r2SCAN+D3(BJ) run on Y₃Sc₂InN₆ (yttrium scandium indium nitride) (P4mm, tetragonal), neutral missing yttrium atom (v_Y) (site 2 of 3), 48-atom supercell, referenced to the pure elements finished: formation energy E_f = 9.41 eV
r2SCAN+SOC run on TaNb2MoS8 (Pmm2), neutral Nb interstitial, 24-atom cell, from the pure elements (remark: doubtful: it includes the strain energy of another functional's geometry) finished: formation energy E_f = -2.37 eV